Calculations on the scandium-vacancy pair (Sc$_{Mg}$–V$_{Mg}$) in B1 magnesia (charge 0, spin 1/2, about Cs symmetry, nucleus: Sc with 6 O at 2.03 to 2.18 Å, part of the defect, 4.59 Å from the atom with the most spin) with PBEsol on HSE06 geometries (remark: not checked against measurements; HSE06, which gave the structure, may spread the hole too far) yield a nuclear quadrupole coupling constant of ⁴⁵Sc of 8.78 MHz. Calculations on interstitial F in 4H-SiC [P63mc] (4H polytype, charge +1) with r²SCAN yield a minimum fluorine–carbon separation r$_{min}$ of 1.50 Å, a minimum fluorine–silicon separation r$_{min}$ of 1.68 Å, a 2nd shortest F-C interatomic distance around F of 2.31 Å and a d(F–Si) for the 2nd–3rd nearest Si atoms of 2.43 Å. Calculations on Sr/Ta co-substituted Hf$_{0.5}$Zr$_{0.5}$O$_2$ (monoclinic, P21/c) with cation fractions of 3.12% and 6.25%, respectively (stress-free, one quasi-random Zr15Hf14Ta2SrO64 cell) with HSE yield a mean static dielectric constant at fixed strain of 18.9, a smallest principal static relative permittivity, strain-clamped of 15.6, an intermediate principal static dielectric constant at constant strain of 19.7 and a maximum principal value of the clamped static dielectric tensor (constant strain) of 21.5. Calculations on the recoil ejection of I from the surface of I-modified (100) Si (2×1 reconstruction, starting termination of one H per dimer atom, 3.4 I-for-H substitutions per nm²) (kick along the outward normal to the I atom, which has 1 I-Si bond to the surface and is outermost, 1.18 nm² cell at 0 K, one trajectory after a recoil of 4.355 eV) with r2SCAN molecular dynamics yield a ΔE$_{pot}$(t = 20.59 fs) of 0.57 eV, a ΔE$_{pot}$(t = 42.59 fs) of 1.35 eV, a ΔE$_{pot}$(t = 71.19 fs) of 2.31 eV, a ΔE$_{pot}$(t = 106.39 fs) of 3.11 eV and a ΔE$_{pot}$(t = 152.59 fs) of 3.36 eV. Calculations on the reaction of [Ba(C$_6$H$_4$O$_2$)(H$_2$O)$_6$] with H$_2$O in water to give [Ba(C$_6$H$_4$O$_2$)(OH)(H$_2$O)$_6$]⁻ and H⁺ (ligand, in any protonation state: catecholate) with ωB97M-V/C-PCM//B3LYP-D4 with no outer waters and a literature proton hydration energy (remark: the same calculation in ωB97M-V/SMD missed its lab check) yield an acidity constant pK_a at 25 °C of 16.8. With r2SCAN on r2SCAN+rVV10 geometries, we obtain for an N atom (in C4H11NSi; bonded to 2 C and Si, and to Ir of the surface) of reacted SiH3(NEt2) (split into C4H11NSi (on Ir and O), OH (with O from the slab, with no bond to the surface) and H (on Ir)) on Ir(111), with a quarter layer of O in fcc hollows (2×2) (coverage 0.98 per nm²) (remark: other products may be lower) a ground-state Bader charge of N of -1.32 e, a final-state Bader charge of N, including the core-hole charge of -1.25 e and a Bader electrons gained by the adsorbate upon core-hole creation (overestimates the charge transfer) of 0.67. Calculations on an O atom (bonded to 2 Ga and 1 Zn; 3.38 Å from the defect) at an O vacancy (charge +2; the missing O was bonded to 1 Ga and 3 Zn; nearest metals Zn at 2.3 Å, Zn at 2.8 Å, Zn at 3.3 Å, Zn at 3.3 Å and Zn at 3.6 Å) in amorphous gallium zinc oxide with an atomic Ga:Zn ratio of 1:2 with r²SCAN (remark: not checked against measurements; a learned potential made the glass; includes a lasting rearrangement of the glass; without the cell's charged background, about 0.2 eV higher per unit of positive charge; with the core hole its sign may differ) yield an initial-state ΔBE(O 1s) vs. the O mean in the defect-free film of -0.08 eV and an initial-state O 1s core-level binding energy shift relative to the same atom in the defect-free structure of -0.07 eV. Calculations on the band of the torsion of OH bonded to Si (mixed with the symmetric N-C stretch of CH3 bonded to N; rock of CH3 bonded to N; one mode per cell) at the reacting site after the step O-H* + SiMe2(NMe2)2 → O-SiMe(NMe2)2* + CH4 on (101) surface of α-cristobalite SiO$_2$ with 4.9 Q³ silanols/nm² (1.6 nm² cell) with rev-vdW-DF2 (remark: not checked against measurements; the product may have lower forms) yield an infrared band strength per cell for out-of-plane polarisation of 33 km/mol. With HSE06 on r2SCAN geometries, we obtain for an O atom (bonded to 1 In and 3 Zn; 2.95 Å from the defect) at an O vacancy holding one H (charge -1; as H on metal; the missing O was bonded to 1 In, 1 Ga and 2 Zn; nearest metals Ga at 1.5 Å, Zn at 1.9 Å, In at 2.0 Å, Zn at 2.7 Å and Zn at 2.8 Å) in amorphous In-Ga-Zn-O (In:Ga:Zn = 5:1:6) (remark: such values missed their lab check; a learned potential made the glass; it may ionize in a larger cell; metals trap two of the electrons, and in HSE06 such forms are almost never as stable as charge +1) an electric quadrupole coupling constant C_Q of the O-17 nucleus of -0.76 MHz. With r²SCAN, we obtain for Sb on Ti's site in Ti2AlN [P63/mmc] (remark: not checked against measurements) a dissolution energy of Sb with elemental bulk Sb and Ti as reference states of 4.16 eV. With DD-PBE0 on HSE06 geometries, we obtain for the tin-oxygen pair (Sn$_{Hf}$–O$_{i}$) in monoclinic hafnium dioxide [P2$_1$/c] (charge -1, spin 1/2, about C1 symmetry, nucleus: O with 3 Hf at 2.04 to 2.14 Å, 2.5 Å from the atom with the most spin) (remark: this charge is never the stable one) a ¹⁷O hyperfine coupling (A$_{xx}$ + A$_{yy}$ + A$_{zz}$)/3 of -8.53 MHz, an A$_{dip}$(¹⁷O) (A∥ = A$_{iso}$ + 2A_dip) of -6.35 MHz, a quadrupolar coupling constant χ of oxygen-17 of 1.01 MHz and a Voronoi spin population of the atom of 0.035 electrons. With HSE06 on r2SCAN geometries, we obtain for an O atom (bonded to 1 In and 2 Ga at 1.86 to 2.33 Å) in amorphous indium gallium oxide with an atomic In:Ga ratio of 1:1 (defect-free, quenched sample 6) (remark: such values missed their lab check; a learned potential made the glass) an electric quadrupole coupling constant C_Q of the O-17 nucleus of 5.29 MHz. With DD-PBE0 on HSE06 geometries, we obtain for W on Hf's site next to a vacancy of Hf in HfZrO4 [Pc] (polar orthorhombic phase, Hf and Zr in alternate (001) planes, charge -3, spin 1/2, about C1 symmetry, nucleus: Zr with 7 O at 2.03 to 2.26 Å, 3.42 Å from the atom with the most spin) (remark: hardly checked against measurements for such a metal; the isotropic part is numerically unsure by about 3 MHz; the isotropic part lacks core polarization) a ⁹¹Zr isotropic hyperfine coupling constant of -7.54 MHz. With optB88-vdW//rev-vdW-DF2, we obtain for the reaction Ru(PhEt)(chd)* + O* → Ru(cyclo[CH2CHCHCHCHCH])(PhEt)* + OH* on Ru(10-11) (PhEt: ethylbenzene, chd: 1,3-cyclohexadiene) (remark: this method puts whole depositions too far uphill; an adsorbed state has a lower form, perhaps behind a barrier; an adsorbate's ring lies on the surface, and has nearly left its metal) a reaction energy at infinite separation of the adsorbed species of -2.71 eV. With r2SCAN on r2SCAN+rVV10 geometries, we obtain for the reaction Si-C + CH3OH → Si-OCH3 + H-C of one molecule with one Si-C bond in amorphous SiOCN with 11% H (modelled as Si40O40N18C10H14) (mean over 3 typical bonds) (remark: barely checked against measurements; the glass is a bond-switching model; probably about 0.2 eV too low, to judge by coupled cluster on molecules) a reaction barrier measured from the free molecule and the empty glass of 2.66 eV and an activation energy relative to the molecule's lowest-energy state next to the bond of 2.83 eV. With r2SCAN+rVV10//rev-vdW-DF2, we obtain for the reaction Al(N(CH3)2)3* → Al(N(CH3)2)2* + N(CH3)2* on Al/Sc-terminated Al3Sc(111) precovered with 3.4 N(CH3)2 per nm² (2.03 nm² cell) (remark: the same calculation in rev-vdW-DF2 missed its lab check on clean surfaces' barriers; the layer rearranges into a higher form than its reference, and a lower one may exist) a forward barrier E$_a$,fwd, referenced to the adsorbed reactant of 0.60 eV.